Calculations on a neutral As vacancy defect (site 2 of 2) in In3AlP3As [No. 8] (32-atom cell) with TASK yield a calculated widest gap near the Fermi level of 0.543 eV and a calculated gap between filled and empty levels of 0.171 eV.
With HSE06, we obtain for CsBrCl2 [No. 194] a density of 2.264 g/cm³, a mean distance to the nearest neighbour of 2.675 Å, a lattice constant a of 5.713 Å, a lattice constant c of 14.72 Å and a mean distance from Cl to its nearest neighbour of 2.386 Å.